formula; space group; case; method; remark; result; expt.
3R-MoSe2; R3m; ε_[1-100] = +0.5%, uniaxial; optB86b-vdW; -; calculated minimum vertical band gap 1.478 eV; unstrained MoSe2 (2H, P63/mmc): smallest direct gap = 1.69 eV (single crystal, 77 K, A exciton series limit, E perpendicular to c, exciton absorption series)
SiSe2; I-42d; -; rev-vdW-DF2; -; calculated minimum vertical band gap 2.299 eV; -
ZnMgSSe; R3m; biaxial ε_∥ = -1.6%, (10-10) plane; TASK; -; calculated minimum vertical band gap 3.619 eV; -
Al2B2AsBi3; C2; same cell size and shape as Ga2B2AsBi3; DFT (PBEsol); doubtful: the gap is so narrow that the bands may be crossed or inverted; calculated minimum vertical band gap 0.035 eV; -
trigonal GeSb4Te7; -; -; B1WC; doubtful; calculated minimum vertical band gap 0.790 eV; -
NiAs-type MgSe; -; biaxial ε_∥ = -1.5%, (0001) plane; HSE12; -; "calculated minimum vertical band gap 3.903 eV; E_strained − E_unstrained 4.787 meV per atom; average in-plane stress (tensile positive) -2.536 GPa"; unstrained MgSe (zinc blende, F-43m): band gap = 4.05 eV (300 K)
ScRbCs2F6; Fm-3m; -; evGW0@r2SCAN; -; calculated minimum vertical band gap 10.61 eV; -
HfO2; Pca21; +1% uniaxial strain along [100], other dimensions held; DFT-LDA; -; calculated minimum vertical band gap 4.435 eV; unstrained HfO2 (phase not stated): smallest direct gap = 5.9 eV
ZnCdGeSe4; I-4; -; HSE06 hybrid DFT; -; calculated minimum vertical band gap 1.838 eV; -
Ga4AsPSb2; I-4; -; B3LYP; -; calculated minimum vertical band gap 0.976 eV; -
InCl3; R-3; at p = 3 GPa; HSE06+D3(BJ); -; calculated minimum vertical band gap 5.059 eV; -
Ca2Ba2P2O; I4/mmm; same cell size and shape as Ba2Ca2As2O; r2SCAN-L; -; calculated minimum vertical band gap 0.872 eV; -
Ba2AsI; R-3m; -; DFT-LDA; -; calculated minimum vertical band gap 1.171 eV; -
Mg2HgCd2S5; R3m; -; r2SCAN meta-GGA; -; calculated minimum vertical band gap 1.365 eV; -
AlS; R-3m; -; HSE06 hybrid DFT; -; calculated minimum vertical band gap 3.316 eV; -
GaTaSeCl4; C2; ε_[100] = -3%, uniaxial; r2SCAN+rVV10; -; calculated minimum vertical band gap 2.079 eV; -